Computed values

- (010) YF$_{3}$ surface, reaction Y(TMEDA)* + 3 F* → Y vacancy + YF3(TMEDA)(g) (TMEDA = tetramethylethylenediamine) at a top Y atom (originally bonded to 8 F), 1.66 nm² supercell: RPBE//r2SCAN+rVV10 (remark: not checked against measurements) desorption energy of the etching product 1.53 eV
- F-covered amorphous HfO$_{2}$ (6.7 F atoms/nm²), reaction Hf(acac)* + 3 F* → Hf vacancy + HfF3(acac)(g) at a top Hf atom (originally bonded to 5 F and 1 O), 1.19 nm² supercell: HSE06-D3(BJ)//r2SCAN+rVV10 (remark: not checked against measurements; a state may be metastable; one patch of a glass that a learned potential made; the surface is metastable, as it has a lower form) desorption energy of the etching product 4.17 eV
- SnF4(001), reaction SnCl3* + F* → Sn vacancy + SnFCl3(g) at a top Sn atom (originally bonded to 6 F), 1.65 nm² cell: r2SCAN+rVV10 (remark: not checked against measurements; a state may be metastable) desorption energy of the etching product 2.77 eV
- F-covered amorphous Al$_{2}$O$_{3}$ (7.2 F atoms/nm²), reaction Al(acac)2* + F* → Al vacancy + AlF(acac)2(g) at a top Al atom (originally bonded to 2 O and 2 F), 1.11 nm² supercell: rev-vdW-DF2//r2SCAN+rVV10 (remark: not checked against measurements; crowded by its periodic images; one patch of a glass that a learned potential made; the surface is metastable, as it has a lower form) desorption energy of the etching product 2.31 eV
- α-AlF$_{3}$(01$\bar{1}$2) + 1 AlF$_{3}$, reaction AlH* + 2 F* → AlHF2(g) at the added Al atom (originally bonded to 5 F), 1.92 nm² supercell: HSE06-D3(BJ)//r2SCAN+rVV10 (remark: not checked against measurements) desorption energy of the etching product 3.08 eV
- HfF4(100) with one added HfF4 unit, reaction Hf(NH3)2* + 4 F* → HfF4(NH3)2(g) at the added Hf atom (originally bonded to 6 F), 1.52 nm² cell: HSE06-D3(BJ)//r2SCAN+rVV10 (remark: not checked against measurements) desorption energy of the etching product 2.92 eV
- (10$\bar{1}$4) MgCl$_{2}$ surface, reaction Mg(acac)* + Cl* → Mg vacancy + MgCl(acac)(g) at a top Mg atom (originally bonded to 5 Cl), 1.56 nm² supercell: ωB97M-V//r2SCAN+rVV10 (remark: not checked against measurements) desorption energy of the etching product 2.91 eV
- Co(0001) (one adatom), reaction Co(CO)3* → Co(CO)3(g) at the added Co atom (originally bonded to 3 Co), 1.31 nm² supercell: rev-vdW-DF2//r2SCAN+rVV10 (remark: not checked against measurements; a state may be metastable) desorption energy of the etching product 3.51 eV
- bare wurtzite ZnO(10-10), reaction ZnCl2(PMe3)* + 2 H* (on O) → Zn vacancy holding 2 H + ZnCl2(PMe3)(g) at a top Zn atom (originally bonded to 3 O), 1.34 nm² cell: rev-vdW-DF2//r2SCAN+rVV10 (remark: not checked against measurements; a state may be metastable) desorption energy of the etching product 2.90 eV
- (010) surface of fluorinated β-Ga$_{2}$O$_{3}$, 11.6 F atoms/nm², reaction Ga(OCH3)* + 2 F* → Ga vacancy + GaF2(OCH3)(g) at a top Ga atom (originally bonded to 3 F and 2 O), 1.37 nm² supercell: RPBE//r2SCAN+rVV10 (remark: not checked against measurements; the surface is metastable, as it has a lower form) desorption energy of the etching product 2.42 eV
- (100) HfF$_{4}$ surface, reaction Hf(C2H5)* + 3 F* → Hf vacancy + HfF3(C2H5)(g) at a top Hf atom (originally bonded to 6 F), 1.52 nm² supercell: rev-vdW-DF2//r2SCAN+rVV10 (remark: not checked against measurements) desorption energy of the etching product 2.75 eV
- beta-PbF$_{2}$ (111), reaction Pb(acac)* + F* → Pb vacancy + PbF(acac)(g) at a top Pb atom (originally bonded to 7 F), 1.35 nm² supercell: RPBE//r2SCAN+rVV10 (remark: not checked against measurements; the vacancy's form may be peculiar to r2SCAN+rVV10) desorption energy of the etching product 1.19 eV
- (0001) LaF$_{3}$ surface, reaction La(CH3COO)3* → La vacancy + La(CH3COO)3(g) at a top La atom (originally bonded to 9 F), 1.33 nm² supercell: RPBE//r2SCAN+rVV10 (remark: not checked against measurements) desorption energy of the etching product 2.13 eV
- InF3(01-12), reaction In(C2H5)2* + F* → In vacancy + InF(C2H5)2(g) at a top In atom (originally bonded to 6 F), 1.17 nm² cell: RPBE//r2SCAN+rVV10 (remark: not checked against measurements; a state may be metastable) desorption energy of the etching product 1.31 eV
- (111) CdF$_{2}$ surface, reaction Cd(hfac)2* → Cd vacancy + Cd(hfac)2(g) at a top Cd atom (originally bonded to 7 F), 1.50 nm² supercell: RPBE//r2SCAN+rVV10 (remark: not checked against measurements) desorption energy of the etching product -0.72 eV
- (111)-oriented bixbyite In$_{2}$O$_{3}$ with a clean surface, reaction InCl3(NMe3)* + 3 H* (on O) → In vacancy holding 3 H + InCl3(NMe3)(g) at a top In atom (originally bonded to 5 O), 1.78 nm² supercell: ωB97M-V//r2SCAN+rVV10 (remark: not checked against measurements; a state may be metastable; the last uptake includes an O atom's return to its site) desorption energy of the etching product 2.64 eV